PBEsol predicts that Rb$_3$Cs$_3$Cd$_6$AsP$_5$ (space group P31m, #157) (remark: doubtful: the gap is so narrow that the bands may be inverted) has a harmonic mean of the directional hole effective masses of 0.058 m_0.